Simulation summary

Compound; Symmetry; Functional; Result
monoclinic BiVSbO₆; C2/c, monoclinic; r2SCAN+U; "average Bader charge of Bi 2.12 e; average Bader charge of V 2.23 e; average Bader charge of Sb 3.05 e; average Bader charge of O -1.23 e"
orthorhombic uranium molybdenum boride (U₅Mo₁₀B₂₄); Pmmn, orthorhombic; r2SCAN; "average Bader charge of U 1.51 e; average Bader charge of Mo 0.78 e; average Bader charge of B -0.64 e"